orthorhombic PtPd₇ [Cmmm], +3% uniaxial strain along [001] / r2SCAN / longest center-to-vertex distance in the Pd coordination polyhedron: 2.800 angstrom / average lateral strain: -1.215 %
orthorhombic Mg₂Cd₂ZnSe₅ [Imm2] / PBEsol / unit-cell edge length a: 4.193 angstrom / b-axis length: 4.198 angstrom / c lattice constant: 29.72 angstrom / mass density: 4.657 g/cm³ / average distance from each atom to its closest neighbor: 2.549 angstrom
In3CuO [P4/mbm], on the lattice of Sc3CuO / r2SCAN+D3(BJ) / electronic DOS in a window of about ±0.2 eV centered on the Fermi energy: 0.294 states/eV per atom
tetragonal Mg₃LaZr₂ [P4/mmm] / HSE06 / computed band-gap energy: 0.00 eV